r2SCAN on r2SCAN+rVV10 geometries predicts that the adsorbed product of the step SiH2* → SiH* + H* (earlier: SiH4 dissociates at its bond to H, then the fragment gives H to the face) on bare Ru(0001) (coverage 0.99 per nm²) (remark: one H had left the Si atom beforehand, which the equation doesn't show; the product may have lower forms) has a work function with the adsorbate of 4.96 eV. r2SCAN on r2SCAN+rVV10 geometries predicts that reacted H2Se (split into Se (on Mo) and 2 × H (on Mo)) on bare Mo(110) slab (surface concentration Γ = 0.89 nm⁻²) (remark: other products may be lower) has a work function with the adsorbate of 4.66 eV. r2SCAN on r2SCAN+rVV10 geometries predicts that reacted NF3 (split into F2N (on Ti) and F (on Ti)) on O-terminated TiN(111) (1 ML of O on the sites of the next N layer, with H on one third of the O atoms) (surface concentration Γ = 1.08 nm⁻²) (remark: an idealized termination; other products may be lower) has a work function with the adsorbate of 4.70 eV. r2SCAN on r2SCAN+rVV10 geometries predicts that reacted SOCl2 (split into OS (on Ir) and 2 × Cl (on Ir)) on bare Ir(111) slab (surface concentration Γ = 0.98 nm⁻²) (remark: other products may be lower) has a work function with the adsorbate of 5.30 eV. r2SCAN on r2SCAN+rVV10 geometries predicts that intact adsorbed H2 on TiSi$_{2}$(001) (Strukturbericht C54, clean surface) (surface concentration Γ = 0.64 nm⁻²) (remark: the thin slab distorts; the surface is metastable, as it has a lower form) has a work function with the adsorbate of 3.69 eV. r2SCAN on r2SCAN+rVV10 geometries predicts that intact adsorbed BuSH on bare Rh(111) slab (surface concentration Γ = 1.01 nm⁻²) (remark: at best metastable, as a reacted form is lower) has a work function with the adsorbate of 3.85 eV.